First-principles data

Sc3InAl2N6 (C2), -3% uniaxial strain along [001], other dimensions held by rev-vdW-DF2 → hole mass (harmonic mean over directions) 0.525 m_e
PbCsBrCl2 perovskite (P4/mmm) by PBEsol → hole mass (harmonic mean over directions) 0.160 m_e, shear modulus (Hill average) 9.68 GPa, Young's modulus (Hill average) 25.59 GPa, elastic constant C11 58.10 GPa, elastic constant C12 8.52 GPa